Calculated properties

formula	symmetry	functional	result
SrPdRuO$_6$	P312	r2SCAN	Sr 4d partial density of states at the Fermi level per eV per Sr atom 0.043; Pd 4d partial density of states at the Fermi level per eV per Pd atom 0.19; Ru 4d partial density of states at the Fermi level per eV per Ru atom 0.96; O 2p partial density of states at the Fermi level per eV per O atom 0.26
TiMn$_2$Rh$_3$	Cmmm	r2SCAN	Ti 3d partial density of states at the Fermi level per eV per Ti atom 0.26; Mn 3d partial density of states at the Fermi level per eV per Mn atom 0.12; Rh 4d partial density of states at the Fermi level per eV per Rh atom 0.13
MgHg$_2$	I4/mmm	r2SCAN	Hg 5d partial density of states at the Fermi level per eV per Hg atom 0.008
ScIrCuSn	F-43m	r2SCAN	Sc 3d partial density of states at the Fermi level per eV per Sc atom 0.65; Ir 5d partial density of states at the Fermi level per eV per Ir atom 0.44; Cu 3d partial density of states at the Fermi level per eV per Cu atom 0.16; Sn 5s partial density of states at the Fermi level per eV per Sn atom 0.040; Sn 5p partial density of states at the Fermi level per eV per Sn atom 0.41
Ni$_4$Rh$_3$Ir	C2/m	r2SCAN	Ni 3d partial density of states at the Fermi level per eV per Ni atom 1.03; Rh 4d partial density of states at the Fermi level per eV per Rh atom 1.07; Ir 5d partial density of states at the Fermi level per eV per Ir atom 1.09
BaNi$_5$InP$_2$	P4/mmm	r2SCAN	Ba 5d partial density of states at the Fermi level per eV per Ba atom 0.35; Ni 3d partial density of states at the Fermi level per eV per Ni atom 0.67; In 5s partial density of states at the Fermi level per eV per In atom 0.12; In 5p partial density of states at the Fermi level per eV per In atom 0.19; P 3p partial density of states at the Fermi level per eV per P atom 0.43
CsPtNpO6	Imma	r2SCAN	Pt 5d partial density of states at the Fermi level per eV per Pt atom 0.34; Np 6d partial density of states at the Fermi level per eV per Np atom 0.006; Np 5f partial density of states at the Fermi level per eV per Np atom 4.68; O 2p partial density of states at the Fermi level per eV per O atom 0.097
SrLaAgGe	F-43m	r2SCAN	Sr 4d partial density of states at the Fermi level per eV per Sr atom 0.13; La 5d partial density of states at the Fermi level per eV per La atom 0.26; La 4f partial density of states at the Fermi level per eV per La atom 0.070; Ag 4d partial density of states at the Fermi level per eV per Ag atom 0.011; Ge 4s partial density of states at the Fermi level per eV per Ge atom 0.030; Ge 4p partial density of states at the Fermi level per eV per Ge atom 0.12
CoPdAl$_2$	P4/mmm	r2SCAN	Co 3d partial density of states at the Fermi level per eV per Co atom 0.34; Pd 4d partial density of states at the Fermi level per eV per Pd atom 0.18; Al 3p partial density of states at the Fermi level per eV per Al atom 0.19
Hf$_6$RuTe$_2$	P-62m	r2SCAN	Hf 5d partial density of states at the Fermi level per eV per Hf atom 0.60; Ru 4d partial density of states at the Fermi level per eV per Ru atom 0.39; Te 5s partial density of states at the Fermi level per eV per Te atom 0.010; Te 5p partial density of states at the Fermi level per eV per Te atom 0.039
CuNiSe2	P-1	r2SCAN	Cu 3d partial density of states at the Fermi level per eV per Cu atom 0.18; Ni 3d partial density of states at the Fermi level per eV per Ni atom 0.49; Se 4p partial density of states at the Fermi level per eV per Se atom 0.36
MgPdPt	P6$_3$/mmc	r2SCAN	Pd 4d partial density of states at the Fermi level per eV per Pd atom 0.39; Pt 5d partial density of states at the Fermi level per eV per Pt atom 0.64
Ni$_7$ZnAs$_2$	I4/mmm	r2SCAN	Ni 3d partial density of states at the Fermi level per eV per Ni atom 0.51; Zn 3d partial density of states at the Fermi level per eV per Zn atom 0.020; As 4s partial density of states at the Fermi level per eV per As atom 0.037; As 4p partial density of states at the Fermi level per eV per As atom 0.32
MgNi$_2$O$_3$(O$_2$)	Cmcm	r²SCAN+U	Ni 3d partial density of states at the Fermi level per eV per Ni atom 0.17; O 2p partial density of states at the Fermi level per eV per O atom 0.14
Co4Ir	Imma	r2SCAN	Co 3d partial density of states at the Fermi level per eV per Co atom 0.66; Ir 5d partial density of states at the Fermi level per eV per Ir atom 0.38
Mg5InBi4	C2/m	r²SCAN+rVV10	In 5s partial density of states at the Fermi level per eV per In atom 0.39; In 5p partial density of states at the Fermi level per eV per In atom 0.045; Bi 6s partial density of states at the Fermi level per eV per Bi atom 0.009; Bi 6p partial density of states at the Fermi level per eV per Bi atom 0.18
Sc2Hf2N3	C2/m	r2SCAN	Sc 3d partial density of states at the Fermi level per eV per Sc atom 0.38; Hf 5d partial density of states at the Fermi level per eV per Hf atom 0.63; N 2p partial density of states at the Fermi level per eV per N atom 0.071
VMoNi$_2$	P4/mmm	r2SCAN	V 3d partial density of states at the Fermi level per eV per V atom 0.71; Mo 4d partial density of states at the Fermi level per eV per Mo atom 0.71; Ni 3d partial density of states at the Fermi level per eV per Ni atom 0.61
Ac$_3$Cu$_2$CoO$_9$	P-3m1	r²SCAN+U	Cu 3d partial density of states at the Fermi level per eV per Cu atom 0.17; Co 3d partial density of states at the Fermi level per eV per Co atom 0.060; Ac 6d partial density of states at the Fermi level per eV per Ac atom 0.001; Ac 5f partial density of states at the Fermi level per eV per Ac atom 0.002; O 2p partial density of states at the Fermi level per eV per O atom 0.038
ordered CoGa$_{0.5}$Al$_{0.5}$	P4/mmm	r2SCAN	Co 3d partial density of states at the Fermi level per eV per Co atom 0.30; Ga 4s partial density of states at the Fermi level per eV per Ga atom 0.005; Ga 4p partial density of states at the Fermi level per eV per Ga atom 0.079; Al 3p partial density of states at the Fermi level per eV per Al atom 0.089
Ni5Te	P-62m	r2SCAN	Ni 3d partial density of states at the Fermi level per eV per Ni atom 0.97; Te 5s partial density of states at the Fermi level per eV per Te atom 0.10; Te 5p partial density of states at the Fermi level per eV per Te atom 0.24
HfCo$_7$	P4/mmm	r2SCAN	Hf 5d partial density of states at the Fermi level per eV per Hf atom 0.24; Co 3d partial density of states at the Fermi level per eV per Co atom 0.56
SrNi$_3$Sn$_2$	C2/m	r2SCAN	Sr 4d partial density of states at the Fermi level per eV per Sr atom 0.40; Ni 3d partial density of states at the Fermi level per eV per Ni atom 0.67; Sn 5s partial density of states at the Fermi level per eV per Sn atom 0.050; Sn 5p partial density of states at the Fermi level per eV per Sn atom 0.41
AmPt	Cmcm	r2SCAN	Am 6d partial density of states at the Fermi level per eV per Am atom 0.25; Am 5f partial density of states at the Fermi level per eV per Am atom 1.87; Pt 5d partial density of states at the Fermi level per eV per Pt atom 0.33
Ca8Pd2Pt	Cm	r2SCAN	Ca 3d partial density of states at the Fermi level per eV per Ca atom 0.35; Pd 4d partial density of states at the Fermi level per eV per Pd atom 0.065; Pt 5d partial density of states at the Fermi level per eV per Pt atom 0.071
SrN$_2$	I4/mmm	r2SCAN	Sr 4d partial density of states at the Fermi level per eV per Sr atom 0.015; N 2p partial density of states at the Fermi level per eV per N atom 0.048
Ca$_{12}$Ni$_6$In	Im-3	r2SCAN	Ca 3d partial density of states at the Fermi level per eV per Ca atom 0.30; Ni 3d partial density of states at the Fermi level per eV per Ni atom 0.28; In 5s partial density of states at the Fermi level per eV per In atom 0.013; In 5p partial density of states at the Fermi level per eV per In atom 1.01
Mo$_2$Cr$_3$C$_2$	C2/m	r2SCAN	Mo 4d partial density of states at the Fermi level per eV per Mo atom 0.56; Cr 3d partial density of states at the Fermi level per eV per Cr atom 0.95; C 2p partial density of states at the Fermi level per eV per C atom 0.075
Mn$_4$Ni$_{15}$Zn	P4/mmm	r2SCAN	Mn 3d partial density of states at the Fermi level per eV per Mn atom 0.22; Ni 3d partial density of states at the Fermi level per eV per Ni atom 0.48; Zn 3d partial density of states at the Fermi level per eV per Zn atom 0.024
LaAgZnGe$_2$	I-4m2	r2SCAN	La 5d partial density of states at the Fermi level per eV per La atom 0.93; La 4f partial density of states at the Fermi level per eV per La atom 0.18; Ag 4d partial density of states at the Fermi level per eV per Ag atom 0.098; Zn 3d partial density of states at the Fermi level per eV per Zn atom 0.013; Ge 4s partial density of states at the Fermi level per eV per Ge atom 0.099; Ge 4p partial density of states at the Fermi level per eV per Ge atom 0.32
YTiRuSi2	I-4m2	r2SCAN	Y 4d partial density of states at the Fermi level per eV per Y atom 0.28; Ti 3d partial density of states at the Fermi level per eV per Ti atom 0.50; Ru 4d partial density of states at the Fermi level per eV per Ru atom 0.46; Si 3p partial density of states at the Fermi level per eV per Si atom 0.12
LaPt2Zn3	P6/mmm	r2SCAN	La 5d partial density of states at the Fermi level per eV per La atom 0.85; La 4f partial density of states at the Fermi level per eV per La atom 0.089; Pt 5d partial density of states at the Fermi level per eV per Pt atom 0.18; Zn 3d partial density of states at the Fermi level per eV per Zn atom 0.011